DFT results

Calculations on beta-Y2Si2O7 (C2/m) with GGA-PBEsol yield a shortest interatomic contact of 1.631 Å.

With GGA-PBEsol, we obtain for HfVO4 (P21) a shortest interatomic contact of 1.887 Å.

Calculations on Ru3Ga4 (C2/m) with GGA-PBEsol yield a shortest interatomic contact of 2.492 Å.

With GGA-PBE, we obtain for Pd1 Pt1 Si2 (P21/m, #11) a shortest interatomic contact of 2.443 Å.

With GGA-PBE, we obtain for Ge2BiSbTe5 (Cm) a shortest interatomic contact of 2.731 Å.

Calculations on Y2CdZrO6 (P21/c) with GGA-PBE yield a shortest interatomic contact of 2.101 Å.

With GGA-PBEsol, we obtain for KHS (P21/m) a shortest interatomic contact of 1.361 Å.

With LDA, we obtain for Ge1 Hf1 Si3 Ti1 (C2, #5) a shortest interatomic contact of 2.561 Å.

Calculations on Cu1 Ga1 S1 Se1 (Cc, #9) with GGA-PBE yield a shortest interatomic contact of 2.295 Å.

Calculations on CoAgCu (P21/m) with GGA-PBE yield a shortest interatomic contact of 2.364 Å.

Calculations on Al1 Cu2 O4 Sc1 (C2/m, #12) with GGA-PBEsol yield a shortest interatomic contact of 1.833 Å.

With GGA-PBE, we obtain for Cu3 Ni2 (C2/m, #12) a shortest interatomic contact of 2.515 Å.

Calculations on Cr3Se4 (C2/m) with GGA-PBEsol yield a shortest interatomic contact of 2.464 Å.

Calculations on Si4 Ti1 V1 (P2/c, #13) with GGA-PBE yield a shortest interatomic contact of 2.470 Å.

With GGA-PBEsol, we obtain for Ag1 S1 (C2/c, #15) a shortest interatomic contact of 2.412 Å.

With GGA-PBE, we obtain for ordered Sc0.75Al0.25N (C2/m, #12) a shortest interatomic contact of 2.136 Å.